{"formula": "Sn6AuNi", "sg": "No. 148", "xc": "r2SCAN", "electrons per atom (filled shells, Ni 3d)": 8.9, "band centre from the Fermi level (filled shells, Ni 3d) [eV]": -2.17, "electrons per atom (filled shells, Au 5d)": 9.6, "band centre from the Fermi level (filled shells, Au 5d) [eV]": -4.97, "electrons per atom (filled shells, Sn 5s)": 1.6, "band centre from the Fermi level (filled shells, Sn 5s) [eV]": -6.86}
{"formula": "CsRb(O2)Cl", "sg": "Cm", "xc": "r²SCAN+rVV10", "net magnetic moment [μB/atom]": 0.20}
{"formula": "UPdBaO6", "sg": "No. 163", "xc": "r2SCAN", "field gradient Vzz (Ba) [×10²¹ V/m²]": -13.6, "field gradient's asymmetry (Ba)": 0.00, "quadrupole coupling size (Ba) [MHz]": 77.7, "highest NQR line (Ba) [MHz]": 38.8, "field gradient Vzz (U) [×10²¹ V/m²]": 39.3, "field gradient's asymmetry (U)": 0.00}
{"formula": "AcLiNH", "sg": "No. 129", "xc": "r2SCAN", "volume [Å³/atom]": 14.4}
{"formula": "ZnSr2Ge3", "sg": "No. 194", "xc": "r2SCAN", "electrons per atom (filled shells, Zn 3d)": 10, "band centre from the Fermi level (filled shells, Zn 3d) [eV]": -7.67, "electrons per atom (filled shells, Ge 4s)": 1.6, "band centre from the Fermi level (filled shells, Ge 4s) [eV]": -8.73, "electrons per atom (filled shells, Ge 4p)": 3.5, "band centre from the Fermi level (filled shells, Ge 4p) [eV]": -2.73}
{"formula": "C6H16N2O6", "sg": "P21", "xc": "r²SCAN+rVV10", "shear modulus [GPa]": 7.8, "Young's modulus [GPa]": 21.0, "Poisson ratio": 0.34, "density [g/cm³]": 1.47, "hydrostatic bulk modulus [GPa]": 21.6, "universal anisotropy index": 1.3}
{"formula": "AgInAl4Te8", "sg": "C2", "xc": "r²SCAN+rVV10", "mean electron effective mass [m_e]": 0.26}
{"formula": "Pd6NiTi", "sg": "No. 123", "xc": "r2SCAN", "states at the Fermi level per eV per atom of its element (Ti 3d)": 0.40, "states at the Fermi level per eV per atom of its element (Ni 3d)": 1.11, "states at the Fermi level per eV per atom of its element (Pd 4d)": 0.56}
{"formula": "Ca2Pd3ZnAl4", "sg": "P-4m2", "xc": "r2SCAN", "states at the Fermi level per eV per atom of its element (Ca 3d)": 0.46, "states at the Fermi level per eV per atom of its element (Pd 4d)": 0.21, "states at the Fermi level per eV per atom of its element (Zn 3d)": 0.014, "states at the Fermi level per eV per atom of its element (Al 3p)": 0.60}
{"formula": "Gd4Co3Ga16", "sg": "P4/mmm", "xc": "r2SCAN", "shear modulus [GPa]": 66.3, "Young's modulus [GPa]": 161, "Poisson ratio": 0.22, "density [g/cm³]": 8.02, "hydrostatic bulk modulus [GPa]": 94.9, "universal anisotropy index": 0.09}
{"formula": "strontium orthotellurate (Sr3TeO6)", "sg": "No. 2", "xc": "r2SCAN", "electrons per atom (filled shells, Te 5s)": 0.7, "band centre from the valence band top (filled shells, Te 5s) [eV]": -8.51, "electrons per atom (filled shells, Te 5p)": 1.2, "band centre from the valence band top (filled shells, Te 5p) [eV]": -4.61, "electrons per atom (filled shells, O 2p)": 5.2, "band centre from the valence band top (filled shells, O 2p) [eV]": -1.71}
{"formula": "MnGa2AlSe6", "sg": "C2/c", "xc": "r2SCAN", "states at the Fermi level per eV per atom of its element (Mn 3d)": 0.43, "states at the Fermi level per eV per atom of its element (Ga 4s)": 0.008, "states at the Fermi level per eV per atom of its element (Ga 4p)": 0.025, "states at the Fermi level per eV per atom of its element (Al 3p)": 0.016, "states at the Fermi level per eV per atom of its element (Se 4p)": 0.26}
{"formula": "Ni3Co3Ti2", "sg": "No. 47", "xc": "r2SCAN", "shear modulus [GPa]": 110, "Young's modulus [GPa]": 278, "Poisson ratio": 0.27, "density [g/cm³]": 8.13, "hydrostatic bulk modulus [GPa]": 198, "universal anisotropy index": 0.94}
{"formula": "Pt4Ni7", "sg": "No. 2", "xc": "r2SCAN", "elastic constant (C11) [GPa]": 352, "elastic constant (C12) [GPa]": 152, "elastic constant (C13) [GPa]": 138, "elastic constant (C22) [GPa]": 332, "elastic constant (C23) [GPa]": 159, "elastic constant (C33) [GPa]": 335}
{"formula": "Sn3Eu", "sg": "No. 221", "xc": "r2SCAN", "bulk modulus [GPa]": 51}
{"formula": "NiFeNb", "sg": "No. 74", "xc": "r2SCAN", "formation energy [eV/atom]": -0.09}